Calculated properties

We ran DFT-r2SCAN on an O atom (bonded to 1 In and 2 Zn; 3.02 Å from the defect) at an O vacancy holding one H (charge +1; as H on metal; the missing O was bonded to 1 In, 1 Ga and 2 Zn; nearest metals Zn at 1.8 Å, Zn at 2.1 Å, In at 2.5 Å, Ga at 2.9 Å and Zn at 3.4 Å) in In-Ga-Zn oxide (amorphous, 4:2:3 metal atomic ratio) (remark: not checked against measurements; a learned potential made the glass; without the cell's charged background, about 0.2 eV higher per unit of positive charge; with the core hole its sign may differ) and found that its initial-state O 1s binding-energy shift (relative to its element's mean in the defect-free film) is 0.12 eV and its initial-state O 1s binding-energy shift (relative to the same atom without the defect) is 0.03 eV.
When an O atom (bonded to 2 In and 1 Ga; 2.74 Å from the defect) at interstitial H (charge -1; as H on metal; nearest metals Ga at 1.6 Å, Ga at 2.5 Å, Ga at 2.5 Å, In at 2.9 Å and Ga at 3.2 Å) in amorphous indium-gallium oxide (1:1 In:Ga) is calculated with DFT-r2SCAN (remark: not checked against measurements; a learned potential made the glass; usually not the lowest form at this charge; without the cell's charged background, about 0.2 eV higher per unit of positive charge; with the core hole its sign may differ), the initial-state O 1s binding-energy shift (relative to its element's mean in the defect-free film) is -0.18 eV and the initial-state O 1s binding-energy shift (relative to the same atom without the defect) is 0.19 eV.
We ran DFT-r2SCAN on an O atom (bonded to 3 In; to 4 In without the defect; 3.38 Å from the defect) at an O vacancy holding one H (charge -1; as H on metal; the missing O was bonded to 2 In and 2 Ga; nearest metals In at 2.0 Å, In at 2.3 Å, Ga at 2.3 Å, Ga at 2.3 Å and In at 2.9 Å) in In-Ga-Zn oxide (amorphous, 3:2:1 metal atomic ratio) (remark: not checked against measurements; a learned potential made the glass; it may ionize in a larger cell; metals trap two of the electrons, and in HSE06 such forms are almost never as stable as charge +1; without the cell's charged background, about 0.2 eV higher per unit of positive charge; with the core hole its sign may differ) and found that its initial-state O 1s binding-energy shift (relative to its element's mean in the defect-free film) is -0.32 eV and its initial-state O 1s binding-energy shift (relative to the same atom without the defect) is -0.18 eV.
We ran DFT-r2SCAN on an O atom (bonded to 1 In, 1 Ga and 2 Zn; 2.77 Å from the defect) at an O vacancy holding one H (charge +1; as H on metal; the missing O was bonded to 1 In, 1 Ga and 2 Zn; nearest metals Ga at 1.9 Å, Zn at 2.3 Å, Zn at 2.4 Å, In at 2.5 Å and Zn at 3.2 Å) in amorphous InGaZnO4 (remark: not checked against measurements; a learned potential made the glass; without the cell's charged background, about 0.2 eV higher per unit of positive charge; with the core hole its sign may differ) and found that its initial-state O 1s binding-energy shift (relative to its element's mean in the defect-free film) is 0.65 eV and its initial-state O 1s binding-energy shift (relative to the same atom without the defect) is -0.01 eV.
We ran DFT-r2SCAN on an O atom (bonded to 3 In and 1 Zn; to 2 In and 1 Zn without the defect; 2.98 Å from the defect) at interstitial H (charge +1; as a hydroxyl; nearest metals In at 2.6 Å, In at 2.6 Å, In at 2.7 Å, In at 2.8 Å and In at 2.8 Å) in amorphous In-Zn oxide (In:Zn = 1:1) (remark: not checked against measurements; a learned potential made the glass; includes a lasting rearrangement of the glass; without the cell's charged background, about 0.2 eV higher per unit of positive charge; with the core hole its sign may differ) and found that its initial-state O 1s binding-energy shift (relative to its element's mean in the defect-free film) is 0.29 eV and its initial-state O 1s binding-energy shift (relative to the same atom without the defect) is -0.02 eV.
When an O atom (bonded to 2 In and 1 Zn; 3.04 Å from the defect) at an O vacancy (charge +2; the missing O was bonded to 3 In and 2 Zn; nearest metals In at 2.5 Å, In at 2.5 Å, Zn at 2.5 Å, In at 2.6 Å and Zn at 2.7 Å) in amorphous indium-zinc oxide (1:5 In:Zn) is calculated with DFT-r2SCAN (remark: not checked against measurements; a learned potential made the glass; without the cell's charged background, about 0.2 eV higher per unit of positive charge; with the core hole its sign may differ), the initial-state O 1s binding-energy shift (relative to its element's mean in the defect-free film) is -0.19 eV and the initial-state O 1s binding-energy shift (relative to the same atom without the defect) is 0.37 eV.
When an O atom (bonded to 4 Zn; 3.89 Å from the defect) at interstitial H (charge -1; as H on metal; nearest metals Ga at 1.6 Å, Zn at 2.0 Å, Zn at 2.8 Å, Zn at 2.9 Å and Zn at 3.1 Å) in amorphous gallium-zinc oxide (1:5 Ga:Zn) is calculated with DFT-r2SCAN (remark: not checked against measurements; a learned potential made the glass; usually not the lowest form at this charge; includes a lasting rearrangement of the glass; without the cell's charged background, about 0.2 eV higher per unit of positive charge; with the core hole its sign may differ), the initial-state O 1s binding-energy shift (relative to its element's mean in the defect-free film) is -0.56 eV and the initial-state O 1s binding-energy shift (relative to the same atom without the defect) is -0.26 eV.
When an O atom (bonded to 1 Ga and 3 Zn; 3.49 Å from the defect) at interstitial H (charge -1; as H on metal; nearest metals Zn at 1.7 Å, In at 2.0 Å, Ga at 2.9 Å, Zn at 2.9 Å and Zn at 3.2 Å) in In-Ga-Zn oxide (amorphous, 3:1:2 metal atomic ratio) is calculated with DFT-r2SCAN (remark: not checked against measurements; a learned potential made the glass; usually not the lowest form at this charge; without the cell's charged background, about 0.2 eV higher per unit of positive charge; with the core hole its sign may differ), the initial-state O 1s binding-energy shift (relative to its element's mean in the defect-free film) is -0.24 eV and the initial-state O 1s binding-energy shift (relative to the same atom without the defect) is -0.02 eV.
We ran DFT-r2SCAN on an O atom (bonded to 3 Ga; 2.48 Å from the defect) at an O vacancy holding two H (charge +2; as one H on metal and a hydroxyl; the missing O was bonded to 3 Ga; nearest metals Ga at 1.8 Å, Ga at 1.8 Å, Ga at 2.6 Å, Ga at 3.1 Å and Ga at 3.5 Å) in amorphous Ga2O3 (remark: not checked against measurements; a learned potential made the glass; without the cell's charged background, about 0.2 eV higher per unit of positive charge; with the core hole its sign may differ) and found that its initial-state O 1s binding-energy shift (relative to its element's mean in the defect-free film) is 0.27 eV and its initial-state O 1s binding-energy shift (relative to the same atom without the defect) is 0.39 eV.
We ran DFT-r2SCAN on an O atom (bonded to 1 In, 1 Ga and 2 Zn; 2.85 Å from the defect) (the higher in shift of 2 such) at an O vacancy (charge 0; the missing O was bonded to 1 Ga and 2 Zn; nearest metals Ga at 1.5 Å, Zn at 1.7 Å, Zn at 1.7 Å, Zn at 3.4 Å and Zn at 3.4 Å) in In-Ga-Zn oxide (amorphous, 1:1:4 metal atomic ratio) (remark: not checked against measurements; a learned potential made the glass; with the core hole its sign may differ) and found that its initial-state O 1s binding-energy shift (relative to its element's mean in the defect-free film) is 0.74 eV and its initial-state O 1s binding-energy shift (relative to the same atom without the defect) is -0.01 eV.
When an O atom (bonded to 3 In and 1 Zn; 2.68 Å from the defect) at an O vacancy holding two H (charge +2; as one H on metal and a hydroxyl; the missing O was bonded to 1 In and 3 Zn; nearest metals Zn at 1.8 Å, In at 2.0 Å, Zn at 2.4 Å, Zn at 2.4 Å and In at 3.6 Å) in In-Ga-Zn oxide (amorphous, 5:1:6 metal atomic ratio) is calculated with DFT-r2SCAN (remark: not checked against measurements; a learned potential made the glass; includes a lasting rearrangement of the glass; without the cell's charged background, about 0.2 eV higher per unit of positive charge; with the core hole its sign may differ), the initial-state O 1s binding-energy shift (relative to its element's mean in the defect-free film) is 0.03 eV and the initial-state O 1s binding-energy shift (relative to the same atom without the defect) is 0.03 eV.
When an O atom (neighbours In at 2.12 Å (which has 5 O), In at 2.15 Å (5 O), In at 2.24 Å (4 O), In at 2.43 Å (5 O); 2.59 Å from the defect) at interstitial H (charge -1; as H on metal; nearest metals In at 1.9 Å, In at 1.9 Å, In at 2.6 Å, In at 2.6 Å and In at 3.8 Å) in amorphous In2O3 is calculated with DFT-r2SCAN (remark: not checked against measurements; a learned potential made the glass; usually not the lowest form at this charge; without the cell's charged background, about 0.2 eV higher per unit of positive charge; with the core hole its sign may differ), the initial-state O 1s binding-energy shift (relative to its element's mean in the defect-free film) is 0.09 eV and the initial-state O 1s binding-energy shift (relative to the same atom without the defect) is -0.36 eV.
When an O atom (bonded to 3 In and 1 Ga; 2.72 Å from the defect) at interstitial H (charge -1; as H on metal; nearest metals In at 1.8 Å, In at 2.2 Å, Ga at 2.9 Å, In at 3.0 Å and Zn at 3.7 Å) in amorphous In-Ga-Zn oxide (In:Ga:Zn = 3:1:1) is calculated with DFT-r2SCAN (remark: not checked against measurements; a learned potential made the glass; usually not the lowest form at this charge; includes a lasting rearrangement of the glass; without the cell's charged background, about 0.2 eV higher per unit of positive charge; with the core hole its sign may differ), the initial-state O 1s binding-energy shift (relative to its element's mean in the defect-free film) is 0.14 eV and the initial-state O 1s binding-energy shift (relative to the same atom without the defect) is -0.17 eV.
We ran DFT-r2SCAN on an O atom (of a hydroxyl; neighbours Zn at 1.94 Å (which has 4 O), Zn at 2.03 Å (5 O), Zn at 2.07 Å (4 O); H at 1.020 Å; 1.02 Å from the defect) at interstitial H (charge +1; as a hydroxyl; nearest metals Zn at 2.2 Å, Zn at 2.4 Å, Zn at 2.4 Å, Ga at 2.6 Å and Zn at 2.8 Å) in In-Ga-Zn oxide (amorphous, 1:3:6 metal atomic ratio) (remark: not checked against measurements; a learned potential made the glass; includes a lasting rearrangement of the glass; without the cell's charged background, about 0.2 eV higher per unit of positive charge; with the core hole its sign may differ) and found that its initial-state O 1s binding-energy shift (relative to its element's mean in the defect-free film) is 0.74 eV and its initial-state O 1s binding-energy shift (relative to the same atom without the defect) is 1.60 eV.
When an O atom (bonded to 3 In; 3.98 Å from the defect) at interstitial H (charge +1; as a hydroxyl; nearest metals In at 2.6 Å, In at 2.6 Å, In at 2.7 Å, In at 3.2 Å and In at 3.5 Å) in In-Ga-Zn oxide (amorphous, 4:1:1 metal atomic ratio) is calculated with DFT-r2SCAN (remark: not checked against measurements; a learned potential made the glass; the structure isn't a minimum in HSE06; without the cell's charged background, about 0.2 eV higher per unit of positive charge; with the core hole its sign may differ), the initial-state O 1s binding-energy shift (relative to its element's mean in the defect-free film) is -0.18 eV and the initial-state O 1s binding-energy shift (relative to the same atom without the defect) is 0.17 eV.
We ran DFT-r2SCAN on an O atom (bonded to 2 In and 2 Zn; 3.10 Å from the defect) at interstitial H (charge -1; as a hydroxyl; nearest metals Zn at 2.1 Å, In at 2.5 Å, In at 2.5 Å, In at 2.6 Å and In at 3.2 Å) in amorphous In-Zn oxide (In:Zn = 5:1) (remark: not checked against measurements; a learned potential made the glass; it may ionize in a larger cell; metals trap two of the electrons, and in HSE06 such forms are almost never as stable as charge +1; without the cell's charged background, about 0.2 eV higher per unit of positive charge; with the core hole its sign may differ) and found that its initial-state O 1s binding-energy shift (relative to its element's mean in the defect-free film) is -0.11 eV and its initial-state O 1s binding-energy shift (relative to the same atom without the defect) is 0.01 eV.